Computed values

K3WS4 (Pnma), neutral missing S atom, under sulfur-rich conditions; DFT (r2SCAN); defect formation energy: 3.34 eV
zinc telluride, neutral missing Zn atom, under zinc-rich conditions; r2SCAN+rVV10; defect formation energy: 2.51 eV